Computed values

## La2ScAlO6 [R-3]
LAK results
remark: doubtful: the cell and its end members may not have kept one structure
excess enthalpy over a mechanical mixture of R-3c LaAlO3 and R-3c LaScO3: 9.852 meV atom⁻¹